Calculated properties

Task: estimate the transition-state theory on RPBE with r²SCAN+rVV10's prefactor result for an isolated Co adatom on Cu(100) with 25% Pd in the top layer (remark: not checked against measurements; the added element's arrangement is assumed).
Answer: rate per path of hopping in the easiest direction (25 °C) 970 s⁻¹, rate per path of hopping in the easiest direction (100 °C) 82000 s⁻¹, rate per path of hopping in the easiest direction (250 °C) 1.3e+07 s⁻¹ and rate per path of hopping in the easiest direction (400 °C) 2.1e+08 s⁻¹

Q: What does transition-state theory on r²SCAN+rVV10 give for a single Pt adatom on Au(111) under 3% of biaxial tension (remark: not checked against measurements)?
A: The rate per path of hopping in the easiest direction (25 °C) is 3.6e+08 s⁻¹, the rate per path of hopping in the easiest direction (100 °C) is 2.1e+09 s⁻¹, the rate per path of hopping in the easiest direction (250 °C) is 1.6e+10 s⁻¹ and the rate per path of hopping in the easiest direction (400 °C) is 4.9e+10 s⁻¹.

Q: What does transition-state theory on RPBE with r²SCAN+rVV10's prefactor give for a Mn monomer on Rh(100) (remark: the same calculation in r2SCAN+rVV10 missed its lab check on barriers)?
A: The rate per path of hopping in the easiest direction (25 °C) is 330 s⁻¹, the rate per path of hopping in the easiest direction (100 °C) is 34000 s⁻¹, the rate per path of hopping in the easiest direction (250 °C) is 6.7e+06 s⁻¹ and the rate per path of hopping in the easiest direction (400 °C) is 1.2e+08 s⁻¹.

Task: estimate the transition-state theory on HSE06//r²SCAN+rVV10 with r²SCAN+rVV10's prefactor result for a single Sn atom adsorbed on clean GaN(10-10) (remark: the same calculation in r2SCAN+rVV10 missed its lab check on barriers; assumes that the spin changes freely along the path).
Answer: rate per path of hopping in the easiest direction (25 °C) 1300 s⁻¹, rate per path of hopping in the easiest direction (100 °C) 92000 s⁻¹, rate per path of hopping in the easiest direction (250 °C) 1.2e+07 s⁻¹ and rate per path of hopping in the easiest direction (400 °C) 1.8e+08 s⁻¹

Q: What does transition-state theory on r²SCAN+rVV10 with PBEsol's prefactor give for a single Cu adatom on two layers of pseudomorphic Cu on Pt(111) (remark: not checked against measurements; it's partly embedded in the top layer; the slab's magnetism may be an artefact; the added element's arrangement is assumed)?
A: The rate per path of hopping in the easiest direction (25 °C) is 2.1e+09 s⁻¹, the rate per path of hopping in the easiest direction (100 °C) is 1e+10 s⁻¹, the rate per path of hopping in the easiest direction (250 °C) is 5.9e+10 s⁻¹ and the rate per path of hopping in the easiest direction (400 °C) is 1.6e+11 s⁻¹.

Task: estimate the transition-state theory on rev-vdW-DF2 result for a single Bi adatom on graphene (remark: the same calculation in r2SCAN+rVV10 missed its lab check on barriers; a barrier under about 0.01 eV isn't resolved; the search for paths was incomplete; the prefactor is assumed, and may be tenfold off; only a scale, as the barrier is under 3 kT).
Answer: rate per path of hopping in the easiest direction (25 °C) 5.7e+12 s⁻¹, rate per path of hopping in the easiest direction (100 °C) 7.3e+12 s⁻¹, rate per path of hopping in the easiest direction (250 °C) 1e+13 s⁻¹ and rate per path of hopping in the easiest direction (400 °C) 1.4e+13 s⁻¹

Q: What does transition-state theory on r²SCAN+rVV10 give for a single Pd adatom on TiN(111), with a full layer of O in the places of the next N (remark: this method missed its lab check on barriers; an idealized termination; only a scale, as the barrier is under 3 kT)?
A: The rate per path of hopping in the easiest direction (250 °C) is 5.5e+10 s⁻¹ and the rate per path of hopping in the easiest direction (400 °C) is 1e+11 s⁻¹.

Q: What does transition-state theory on rev-vdW-DF2 give for a single Cl adatom on monolayer 1T-SnS2 (remark: the same calculation in r2SCAN+rVV10 missed its lab check on barriers; the prefactor is assumed, and may be tenfold off)?
A: The rate per path of hopping in the easiest direction (25 °C) is 2.4e+07 s⁻¹, the rate per path of hopping in the easiest direction (100 °C) is 3.7e+08 s⁻¹, the rate per path of hopping in the easiest direction (250 °C) is 9e+09 s⁻¹ and the rate per path of hopping in the easiest direction (400 °C) is 5.6e+10 s⁻¹.

Q: What does transition-state theory on HSE06//r²SCAN+rVV10 with r²SCAN+rVV10's prefactor give for a single Pd adatom on monolayer 1T-PtSe2 (remark: the same calculation in r2SCAN+rVV10 missed its lab check on barriers)?
A: The rate per path of hopping in the easiest direction (25 °C) is 6.5e+09 s⁻¹, the rate per path of hopping in the easiest direction (100 °C) is 2e+10 s⁻¹ and the rate per path of hopping in the easiest direction (250 °C) is 6.9e+10 s⁻¹.

Task: estimate the transition-state theory on r²SCAN+rVV10 result for a single Nb adatom on Ta(110) (remark: this method missed its lab check on barriers; functionals disagree on its spin).
Answer: rate per path of hopping in the easiest direction (25 °C) 240000 s⁻¹, rate per path of hopping in the easiest direction (100 °C) 6.1e+06 s⁻¹, rate per path of hopping in the easiest direction (250 °C) 2.5e+08 s⁻¹ and rate per path of hopping in the easiest direction (400 °C) 1.9e+09 s⁻¹

Q: What does transition-state theory on RPBE give for Pt/Co(0001) (single adatom, 3% biaxial tensile strain) (remark: not checked against measurements; only a scale, as the barrier is under 3 kT)?
A: The rate per path of hopping in the easiest direction (400 °C) is 1e+11 s⁻¹.

Task: estimate the transition-state theory on PBEsol with r²SCAN+rVV10's prefactor result for a single Al adatom on Mo(110) under 1.5% of biaxial compression (remark: not checked against measurements).
Answer: rate per path of hopping in the easiest direction (25 °C) 75000 s⁻¹, rate per path of hopping in the easiest direction (100 °C) 2.7e+06 s⁻¹, rate per path of hopping in the easiest direction (250 °C) 1.6e+08 s⁻¹ and rate per path of hopping in the easiest direction (400 °C) 1.6e+09 s⁻¹

Q: What does transition-state theory on RPBE with r²SCAN+rVV10's prefactor give for a Cr monomer on Ru(0001) (remark: the same calculation in r2SCAN+rVV10 missed its lab check on barriers; functionals disagree on its spin)?
A: The rate per path of hopping in the easiest direction (25 °C) is 8.1e+08 s⁻¹, the rate per path of hopping in the easiest direction (100 °C) is 4.1e+09 s⁻¹, the rate per path of hopping in the easiest direction (250 °C) is 2.6e+10 s⁻¹ and the rate per path of hopping in the easiest direction (400 °C) is 7.2e+10 s⁻¹.

Q: What does transition-state theory on PBEsol with r²SCAN+rVV10's prefactor give for a single Pt atom adsorbed on Ir(111) at a biaxial strain of −3% (remark: not checked against measurements)?
A: The rate per path of hopping in the easiest direction (25 °C) is 4.5e+07 s⁻¹, the rate per path of hopping in the easiest direction (100 °C) is 3.7e+08 s⁻¹, the rate per path of hopping in the easiest direction (250 °C) is 4.2e+09 s⁻¹ and the rate per path of hopping in the easiest direction (400 °C) is 1.6e+10 s⁻¹.

Q: What does transition-state theory on PBEsol with r²SCAN+rVV10's prefactor give for a single Sn adatom on fully H-passivated 4H-SiC(0001), one H on every outermost Si atom (remark: the same calculation in r2SCAN+rVV10 missed its lab check on barriers; only a scale, as the barrier is under 3 kT)?
A: The rate per path of hopping in the easiest direction (250 °C) is 5e+10 s⁻¹ and the rate per path of hopping in the easiest direction (400 °C) is 8.5e+10 s⁻¹.

Q: What does transition-state theory on RPBE with r²SCAN+rVV10's prefactor give for a single Sb atom adsorbed on clean TiC(100) (remark: the same calculation in r2SCAN+rVV10 missed its lab check on barriers)?
A: The rate per path of hopping in the easiest direction (25 °C) is 4.6e+08 s⁻¹, the rate per path of hopping in the easiest direction (100 °C) is 2.7e+09 s⁻¹, the rate per path of hopping in the easiest direction (250 °C) is 2e+10 s⁻¹ and the rate per path of hopping in the easiest direction (400 °C) is 6e+10 s⁻¹.

Task: estimate the transition-state theory on RPBE with r²SCAN+rVV10's prefactor result for an Ag monomer on Zn(0001) (remark: the same calculation in r2SCAN+rVV10 missed its lab check on barriers; only a scale, as the barrier is under 3 kT).
Answer: rate per path of hopping in the easiest direction (25 °C) 8.5e+10 s⁻¹, rate per path of hopping in the easiest direction (100 °C) 1.4e+11 s⁻¹, rate per path of hopping in the easiest direction (250 °C) 2.6e+11 s⁻¹ and rate per path of hopping in the easiest direction (400 °C) 3.7e+11 s⁻¹

Q: What does transition-state theory on rev-vdW-DF2 with r²SCAN+rVV10's prefactor give for an isolated Zn atom adsorbed on the bare (10-10) facet of wurtzite ZnO (remark: the same calculation in r2SCAN+rVV10 missed its lab check on barriers)?
A: The rate per path of hopping in the easiest direction (25 °C) is 4.5e+07 s⁻¹, the rate per path of hopping in the easiest direction (100 °C) is 4.2e+08 s⁻¹, the rate per path of hopping in the easiest direction (250 °C) is 5.4e+09 s⁻¹ and the rate per path of hopping in the easiest direction (400 °C) is 2.2e+10 s⁻¹.

Task: estimate the transition-state theory on RPBE with r²SCAN+rVV10's prefactor result for a H monomer on Nb(100) (remark: the same calculation in r2SCAN+rVV10 missed its lab check on barriers).
Answer: rate per path of hopping in the easiest direction (25 °C) 7.7e+08 s⁻¹, rate per path of hopping in the easiest direction (100 °C) 5.4e+09 s⁻¹, rate per path of hopping in the easiest direction (250 °C) 5.3e+10 s⁻¹ and rate per path of hopping in the easiest direction (400 °C) 1.9e+11 s⁻¹

Task: estimate the transition-state theory on HSE06//r²SCAN+rVV10 with r²SCAN+rVV10's prefactor result for a single Ga adatom on Si(111), with one Cl on each top Si atom (remark: the same calculation in r2SCAN+rVV10 missed its lab check on barriers; the program warned about an electronic state; may depend on the cell and k-mesh).
Answer: rate per path of hopping in the easiest direction (25 °C) 8.5e+09 s⁻¹, rate per path of hopping in the easiest direction (100 °C) 2.5e+10 s⁻¹ and rate per path of hopping in the easiest direction (250 °C) 8.4e+10 s⁻¹

Q: What does transition-state theory on r²SCAN+rVV10 give for a single Re adatom on bare AlN(10-10) (remark: this method missed its lab check on barriers; assumes that the spin changes freely along the path; functionals disagree on its spin)?
A: The rate per path of hopping in the easiest direction (25 °C) is 1.2e+08 s⁻¹, the rate per path of hopping in the easiest direction (100 °C) is 8.7e+08 s⁻¹, the rate per path of hopping in the easiest direction (250 °C) is 8e+09 s⁻¹ and the rate per path of hopping in the easiest direction (400 °C) is 2.8e+10 s⁻¹.

Task: estimate the transition-state theory on r²SCAN+rVV10 result for a single Bi adatom on 1L-WS<sub>2</sub> (remark: this method missed its lab check on barriers; the prefactor is assumed, and may be tenfold off; only a scale, as the barrier is under 3 kT).
Answer: rate per path of hopping in the easiest direction (25 °C) 3.5e+12 s⁻¹, rate per path of hopping in the easiest direction (100 °C) 4.9e+12 s⁻¹, rate per path of hopping in the easiest direction (250 °C) 7.8e+12 s⁻¹ and rate per path of hopping in the easiest direction (400 °C) 1.1e+13 s⁻¹

Task: estimate the transition-state theory on r²SCAN+rVV10 with PBEsol's prefactor result for an Au monomer on Zr(0001) (remark: this method missed its lab check on barriers; the slab's magnetism may be an artefact).
Answer: rate per path of hopping in the easiest direction (25 °C) 4.4e+09 s⁻¹, rate per path of hopping in the easiest direction (100 °C) 1.4e+10 s⁻¹ and rate per path of hopping in the easiest direction (250 °C) 5.3e+10 s⁻¹

Q: What does transition-state theory on HSE06//r²SCAN+rVV10 with r²SCAN+rVV10's prefactor give for a single Na adatom on bare monoclinic ZrO2(-111) (remark: the same calculation in r2SCAN+rVV10 missed its lab check on barriers)?
A: The rate per path of hopping in the easiest direction (25 °C) is 570000 s⁻¹, the rate per path of hopping in the easiest direction (100 °C) is 1.4e+07 s⁻¹, the rate per path of hopping in the easiest direction (250 °C) is 5.3e+08 s⁻¹ and the rate per path of hopping in the easiest direction (400 °C) is 4e+09 s⁻¹.

Task: estimate the transition-state theory on PBEsol with r²SCAN+rVV10's prefactor result for an individual manganese adatom on the surface of monolayer 1T-HfSe<sub>2</sub> (remark: the same calculation in r2SCAN+rVV10 missed its lab check on barriers; a closer site of lower spin may have been missed).
Answer: rate per path of hopping in the easiest direction (25 °C) 0.30 s⁻¹, rate per path of hopping in the easiest direction (100 °C) 130 s⁻¹, rate per path of hopping in the easiest direction (250 °C) 130000 s⁻¹ and rate per path of hopping in the easiest direction (400 °C) 5.9e+06 s⁻¹

Task: estimate the transition-state theory on r²SCAN+rVV10 result for a single Ga adatom on monolayer 1T-ZrS2 (remark: this method missed its lab check on barriers; may depend on the cell and k-mesh; only a scale, as the barrier is under 3 kT).
Answer: rate per path of hopping in the easiest direction (400 °C) 1.5e+11 s⁻¹

Task: estimate the transition-state theory on rev-vdW-DF2 with r²SCAN+rVV10's prefactor result for a single Au adatom on bare MgO(100) (remark: the same calculation in r2SCAN+rVV10 missed its lab check on barriers).
Answer: rate per path of hopping in the easiest direction (25 °C) 2.1e+07 s⁻¹, rate per path of hopping in the easiest direction (100 °C) 1.6e+08 s⁻¹, rate per path of hopping in the easiest direction (250 °C) 1.7e+09 s⁻¹ and rate per path of hopping in the easiest direction (400 °C) 6.3e+09 s⁻¹

Task: estimate the transition-state theory on PBEsol result for an isolated Mo adatom on Al(111) with 25% Ge in the top layer (remark: not checked against measurements; the adatom is metastable, as it's lower once it enters or rearranges the surface; functionals disagree on its spin; the added element's arrangement is assumed; the prefactor is assumed, and may be tenfold off).
Answer: rate per path of hopping in the easiest direction (25 °C) 310000 s⁻¹, rate per path of hopping in the easiest direction (100 °C) 1.1e+07 s⁻¹, rate per path of hopping in the easiest direction (250 °C) 7.5e+08 s⁻¹ and rate per path of hopping in the easiest direction (400 °C) 8.2e+09 s⁻¹

Q: What does transition-state theory on rev-vdW-DF2 with r²SCAN+rVV10's prefactor give for a single In adatom on 1L-MoSe<sub>2</sub> (remark: the same calculation in r2SCAN+rVV10 missed its lab check on barriers; the program warned about an electronic state; only a scale, as the barrier is under 3 kT)?
A: The rate per path of hopping in the easiest direction (100 °C) is 1.4e+11 s⁻¹, the rate per path of hopping in the easiest direction (250 °C) is 3e+11 s⁻¹ and the rate per path of hopping in the easiest direction (400 °C) is 4.5e+11 s⁻¹.

Q: What does transition-state theory on r²SCAN+rVV10 give for a Co monomer on Ag(110) (remark: this method missed its lab check on barriers; the adatom is metastable, as it's lower once it enters or rearranges the surface)?
A: The rate per path of hopping in the easiest direction (25 °C) is 1.2e+07 s⁻¹, the rate per path of hopping in the easiest direction (100 °C) is 1.4e+08 s⁻¹, the rate per path of hopping in the easiest direction (250 °C) is 2.3e+09 s⁻¹ and the rate per path of hopping in the easiest direction (400 °C) is 1.1e+10 s⁻¹.

Task: estimate the transition-state theory on r²SCAN+rVV10 with RPBE's prefactor result for an Os monomer on Ni(111) (remark: this method missed its lab check on barriers).
Answer: rate per path of hopping in the easiest direction (25 °C) 5.6e+10 s⁻¹

Task: estimate the transition-state theory on RPBE result for single Bi adatom, θ-TaN(0001) with full NH coverage in place of the next N (remark: the same calculation in r2SCAN+rVV10 missed its lab check on barriers; it may desorb before it hops; it has partly or wholly broken a bond of the surface; an idealized termination; the prefactor is assumed, and may be tenfold off).
Answer: rate per path of hopping in the easiest direction (25 °C) 3.6e-08 s⁻¹, rate per path of hopping in the easiest direction (100 °C) 0.00053 s⁻¹, rate per path of hopping in the easiest direction (250 °C) 32 s⁻¹ and rate per path of hopping in the easiest direction (400 °C) 15000 s⁻¹